Computed values

Task: estimate the PBE+D3(BJ) result for ordered Sb2Se1.5Te1.5 (Pmn21, orthorhombic) (remark: doubtful: the k-points may have missed a band edge, or a crossing of bands).
Answer: electron effective mass m* 0.17 m_e

Task: estimate the rigid-ion Morse (force field) result for ordered Ba0.5Sr0.5ZrO3 (Fm-3m, cubic).
Answer: atomic volume 15 Å³ per atom

Task: estimate the rev-vdW-DF2 result for AsAl3B2N6 (P3m1, trigonal) (remark: doubtful).
Answer: average DOS within approximately ±0.4 eV of the Fermi level 0.241 states/eV per atom

Q: What does MACE-MPA-0+D3(BJ) (machine-learned potential) give for Ga5P2As2Sb (R3m)?
A: The stiffness matrix element C44 is 31.82 GPa.